Simulation summary

zircon-type hafnium orthosilicate, vacancy–F complex (VO–FO), charge -2, spin 1/2, about Cs symmetry, nucleus: O with 1 Si at 1.64 Å and 2 Hf at 2.05 to 2.32 Å, 2.32 Å from the atom with the most spin, mean of 2 alike | HSE06 | ¹⁷O A_iso -2.54 MHz | ¹⁷O anisotropic HFCC A_aniso (A∥ = A_iso + 2A_aniso) -2.74 MHz | eQV_zz/h at the ¹⁷O nucleus -3.42 MHz | asymmetry of the EFG tensor 0.87 | spin density integrated over the atom's Voronoi cell 0.024 electrons | p-projected spin magnetization within the atom's PAW sphere 0.009 electrons
the reaction SiHCl3* → SiHCl2* + Cl* on Ni/Si-terminated NiSi(111) precovered with 1.9 (EtCp) per nm², 1.54 nm² cell | RPBE//rev-vdW-DF2 (remark: the layer rearranges into a higher form than its reference, and a lower one may exist; the reactant is unbound in this method, so this means little) | intrinsic activation energy of the surface step, from the adsorbed reactant 1.38 eV
Ni2Al3(10-11)-Al surface carrying an atomic N adlayer, lateral cell area: 1.21 nm² | rev-vdW-DF2 (remark: not checked against measurements; lies above a mixture of thinner and denser layers in rev-vdW-DF2) | ΔE_f per adsorbate at 6.6 nm^-2 vs. N2(g), mean -1.63 eV | ΔE_f per adsorbate at 8.3 nm^-2 vs. N2(g), mean -1.50 eV
gaseous 4-MeOC6H4NH2, name: 4-methoxyaniline | G0W0@ωB97X-D3(BJ)//ωB97X-D3(BJ) | binding energy of occupied level 1, counted from the highest, with levels of like energy grouped 7.4 eV | binding energy of occupied level 2, counted from the highest, with levels of like energy grouped 9.1 eV | binding energy of occupied level 3, counted from the highest, with levels of like energy grouped 10.3 eV | binding energy of occupied level 4, counted from the highest, with levels of like energy grouped 11.7 eV | binding energy of occupied level 5, counted from the highest, with levels of like energy grouped 12.1 eV | binding energy of occupied level 6, counted from the highest, with levels of like energy grouped 12.6 eV
gaseous MoCp2(NH2)2, name: diamidobis(cyclopentadienyl)molybdenum | binary-encounter-Bethe (BEB) theory on G0W0 levels//ωB97X-D3(BJ) (remark: not checked against measurements) | total electron ionization cross section at 8 eV 0.800 Å² | total electron ionization cross section at 10 eV 2.50 Å² | total electron ionization cross section at 12 eV 5.02 Å² | total electron ionization cross section at 15 eV 9.56 Å² | total electron ionization cross section at 20 eV 17.6 Å² | total electron ionization cross section at 30 eV 28.6 Å²
(101) surface of α-cristobalite SiO2 with 4.9 Q³ silanols per nm², reaction O-GeCl3* + H2O → O-GeCl2(OH)* + HCl (co-reactant's ligand exchange; following O-H* + GeCl4 → O-GeCl3* + HCl; the grafted Ge is bonded to one O of the surface), lateral cell size 1.63 nm² | HSE06-D3(BJ)//r2SCAN+rVV10 with a CCSD(T) cluster correction (remark: not checked against measurements) | energy of adsorption of the unreacted species (exothermic taken as negative) -0.73 eV | ΔE from infinitely separated reactants to infinitely separated products 0.03 eV | reaction energy ΔE_r before product desorption, referenced to the separated reactants -0.38 eV | desorption energy of the gaseous byproduct 0.41 eV
reaction Ti(CH3)2Cp2* → Ti(CH3)2(Cp)* + (Cp)* on N/Ti-terminated TiN(100) | optB88-vdW//rev-vdW-DF2 (remark: the same calculation in rev-vdW-DF2 missed its lab check; DFT didn't follow the whole path) | intrinsic activation energy of the surface step, from the adsorbed reactant 1.18 eV | E_TS − E(gas-phase reactant) 0.12 eV
Si3N4 on the polar faces of Al0.25Ga0.75N, N atom (bonded to 3 Si at 1.64 to 1.70 Å; 4.6 Å from the defect's centre; 3.7 Å into the amorphous Si3N4 from the interface at the N face (000-1) of Al0.25Ga0.75N) at an N vacancy (charge +1; 0.8 Å into the Al0.25Ga0.75N from the interface at the N face (000-1) of Al0.25Ga0.75N) in a stack | HSE06 ΔSCF (remark: atoms' shifts narrowly missed their lab check; one small model of the interface) | N 1s chemical shift relative to the same atom in the absence of the defect 0.20 eV